First-principles data

crystal  symmetry  system  theory  result
Na3VO3S  R3c  Si substituting for V, 1 in 4  r2SCAN  lattice constant a 8.526 Å; lattice constant c 11.96 Å; mean distance from the doped site to its 3 nearest neighbours 1.616 Å; change in volume per atom -0.820 %
Pb6Se5Te  Pmmm, No. 47  -  r2SCAN  lattice constant a 4.404 Å; lattice constant b 6.265 Å; lattice constant c 13.22 Å
Cl5CoCs3  I4/mcm, No. 140  substitutional Br impurity at the Cl site (Br_Cl) (next to 1 Co), 1 in every 20 substituted  HSE06  lattice constant a 9.406 Å; lattice constant c 14.76 Å; mean distance from the doped site to its nearest neighbour 2.416 Å; change in volume per atom 0.751 %
As2BiS4  P1, No. 1  -  r2SCAN  lattice constant a 7.107 Å; lattice constant b 7.513 Å; lattice constant c 8.021 Å
ordered Ta1.5Nb1.5Pt  R32, No. 155  -  r2SCAN  lattice constant a 7.304 Å; lattice constant c 8.964 Å; density 14.58 g/cm³; mean distance to the nearest neighbour 2.651 Å; shortest distance between two atoms 2.584 Å
Pd13Te3  Fd-3m  Cl substituting for Te (site 2 of 2), 1 in 6  r2SCAN  lattice constant a 12.76 Å; mean distance from the doped site to its 8 nearest neighbours 2.741 Å; change in volume per atom -0.575 %
La7Mg  Fm-3m, No. 225  -  r2SCAN  lattice constant a 10.38 Å
Au3NbTe4  P-43m, No. 215  -  r2SCAN  lattice constant a 6.280 Å